DFT results

DFT-r2SCAN gives LaLuCO in R3m (+1.5% uniaxial strain along [0001]) a calculated Eg^dir of 0.469 eV.

DFT-r2SCAN predicts that Mg₂ZnO₃ in P-3m1 (-0.8% uniaxial strain along [0001]) has a volume of 9 Å³/atom.

DFT-PBEsol gives Pb2ZrSnO6 in P4mm (-2.25% biaxial strain in the (100) plane, other dimensions held) an average nearest-neighbor distance ⟨dNN⟩ of 2.118 Å, a distance from zirconium to the closest atom in its first coordination shell of 1.982 Å and a longest Zr–X distance (X = first-shell neighbor) of 2.122 Å.

DFT-PBEsol gives TaNbCo₄ in F-43m a DOS near EF (about ±0.2 eV) of 1.509 states/eV per atom, a spin polarization near the Fermi level of -7.76 % and a largest local magnetic moment (spin contribution) of 0.192 μ_B.

PET-OMAD-S+D3(BJ) (machine-learned potential) predicts that Al₆ScInN₈ in R-3m (+1% biaxial strain in the (0001) plane) has an E_strain of 3.553 meV per atom and an average of the two in-plane principal stresses (tension taken as positive) of 6.271 GPa.

DFT-PBE gives Ga₃Al₂Sb₅ in R3m (+1.5% uniaxial strain along [11-20]) an average transverse strain of -0.342 %.

DFT-PBE predicts that PdCoGeSi in Pm (remark: doubtful: it includes the strain energy of another functional's geometry) has an enthalpy of formation of -0.4 eV/atom.

DFT-PBE gives VFeIrGe in F-43m (on the lattice of VFeCoGe) a DOS near EF (about ±0.2 eV) of 0.820 states/eV per atom, an avg. Fermi velocity vF of 2.058 10⁵ m/s, a spin polarization near the Fermi level of 82.81 % and a largest local magnetic moment (spin contribution) of 1.386 μ_B.

PET-OMat-S (machine-learned potential) gives SnHf5N8 in F-43m a lowest optical phonon frequency at Γ (imaginary shown as negative) of 65.34 cm^-1.

DFT-PBEsol gives GaBP₂ in R3m a lowest optical phonon frequency at Γ (imaginary shown as negative) of 121.1 cm^-1.

WC predicts that HgGaO₂ in Cmmm (remark: doubtful: the gap is so narrow that the bands may be inverted) has a mh* (harmonic average over directions) of 0.498 m0.

DFT-PBEsol predicts that Ga₅P₂As₂Sb in Cm has an enthalpy of formation of -0.3 eV/atom.

PET-OMAD-S (machine-learned potential) gives Ca3SrS in Pm-3m a volume of 36 Å³/atom.

DFT-PBEsol predicts that CsCl-type YCu (at 1 GPa) has a DOS near EF (about ±0.2 eV) of 0.579 states/eV per atom, an avg. Fermi velocity vF of 5.875 10⁵ m/s, an orientationally averaged unscreened plasma frequency of 5.271 eV and an orientation-averaged ρλ product of 11.01 10⁻¹⁶ Ω m².

DFT-PBE predicts that CoFe in Pm-3m (remark: doubtful: the cells may differ in a second way, such as a distortion that only some of them made, so their differences needn't come from the stated change) has a net magnetization of 2.2 μ_B/atom. As measured, it has a saturation moment per atom of 2.5 μB (ordered CsCl type, 298 K, atomically ordered, approximate value).

DFT-PBE gives theta-Al₂O₃ in C2/m (+1.5% biaxial strain in the (001) plane) a longest Al–X distance (X = first-shell neighbor) of 2.042 Å and an out-of-plane strain normal to (001) of -0.678 %.